First-principles data

formula; symmetry; system; experiment; method; remark; result
trigonal Sn2In3RhLa3; P31m; neutral tin vacancy defect (VSn), 27-atom simulation cell; -; DFT-HSE06; -; electronic density of states near the Fermi level (within about 0.4 eV) 0.374 states/eV per atom
2H-WSe2; -; lithium substituting for tungsten (LiW), 1-in-18 replacement; undoped WSe2 (P63/mmc): band gap 1.16 eV (single crystal, indirect, photocurrent spectroscopy); HSE06+D3(BJ); -; "calculated widest gap in the density of states around E_F 0.550 eV; largest local spin magnetic moment μ_spin 0.118 Bohr magnetons"
perovskite YGaO3; Pnma; Sc substituting for Y, 1 in 8; -; DFT-r2SCAN; -; energy of substitution 0.73 eV
Ge2Si3C5; P1; -; -; DFT-r2SCAN; -; "lattice constant a 3.068 Å; lattice parameter b 4.496 Å; length of lattice vector c 8.542 Å"
tetragonal Ag6GeSO8; I41/amd; -; -; DFT-HSE06; doubtful; calculated widest gap in the density of states around E_F 0.802 eV
orthorhombic In3AuBa; Fmm2; -; -; DFT-HSE06; -; calculated energy gap 0.00 eV
rhombohedral Sn2HfS3Se3; R3; two-dimensional (2D) nanosheet, layer number N = 1; -; rVV10; -; calculated energy gap 0.33 eV
trigonal Na6OTe2 (10-10) surface; P-3m1; t_film = 5.9 Å; -; DFT-HSE06; -; CBM depth below vacuum 3.43 eV
tetragonal NiPt2Fe (100) surface; I-4m2; t_film = 7.4 Å; -; DFT-PBEsol; -; work function 5.07 eV
trigonal Al5BN3As3; P3m1; neutral aluminum vacancy defect (VAl) (site 5 of 5), 48-atom simulation cell; -; DFT-r2SCAN; doubtful: the result may have an error that comes from the set-up or the analysis; avg. 1NN radial relaxation around the defect (+ outward, − inward) 0.177 Å
tetragonal Cu2LiSbSe4; I-42m; tin substituting for antimony (SnSb), 1-in-4 replacement; -; DFT-PBEsol; -; energy of substitution -0.77 eV
Cu3VSe4; P-43m; neutral V-on-Cu antisite, 32-atom cell; -; rSCAN; -; "total spin magnetic moment of the cell 4 Bohr magnetons; largest local spin magnetic moment μ_spin 2.063 Bohr magnetons"
RuIr3; I4/mmm; Fe substituting for Ir (site 2 of 2), 1 in 24; -; DFT-HSE06; doubtful; energy of substitution -0.14 eV
rhombohedral Sc3S2; R-3m; neutral sulfur vacancy defect (VS), 35-atom simulation cell; -; DFT-HSE06; -; electronic density of states near the Fermi level (within about 0.4 eV) 0.601 states/eV per atom
tetragonal Pt4Pd2Mg2B; I4/mmm; -; -; DFT-PBEsol; -; "electronic density of states near the Fermi level (within about 0.4 eV) 0.517 states/eV per atom; ΔH_mix relative to Mg2Pt6B (Fm-3m) and Mg2Pd6B (Fm-3m) -15.51 meV/atom"
hexagonal Rh2Ta; P63/mmc; neutral rhodium vacancy defect (VRh) (14-fold site), 36-atom host supercell, Rh-rich regime; -; DFT-HSE06; doubtful: it includes the strain energy of another functional's geometry; ΔE_f 2.43 eV
tetragonal Al2MgSe4; I-42m; -; -; DFT (LDA); -; m_e* 0.18 m₀
Ir3Ge; I4/mcm; Ru substituting for Ir (12-fold site), 16.7% Ru; -; DFT-HSE06; -; electronic density of states near the Fermi level (within about 0.4 eV) 0.451 states/eV per atom
monoclinic Ag4PtRh4Pd3; Cm; -; -; DFT-PBEsol; -; "polycrystalline longitudinal sound velocity 4.833 km/s; shear sound speed (polycrystalline) 2.409 km/s; elastic Debye temperature θ_D 327.4 K"
monoclinic Sn2Zn2NAs3; C2; -; -; DFT-r2SCAN; -; "lattice constant a 12.34 Å; lattice parameter b 5.627 Å; length of lattice vector c 5.581 Å"
tetragonal PtCo2; I4/mmm; -; -; BEEF-vdW; doubtful: it includes the strain energy of another functional's geometry; ΔH_f -0.01 eV per atom
rhombohedral InZnRhSr (11-20) surface; R3m; t_film = 6.6 Å; -; DFT-PBEsol; -; electronic density of states near the Fermi level (within about 0.2 eV) 0.617 states/eV per atom
ZrIBr2; Amm2; Se substituting for I, 1 in 8; -; optB88-vdW; doubtful: it includes the strain energy of another functional's geometry; energy of substitution 0.01 eV
antiperovskite Co3MgC; -; lead substituting for magnesium (PbMg), 1-in-8 replacement; -; optPBE-vdW; doubtful; "electronic density of states near the Fermi level (within about 0.4 eV) 0.893 states/eV per atom; total spin magnetic moment of the cell 6.477 Bohr magnetons"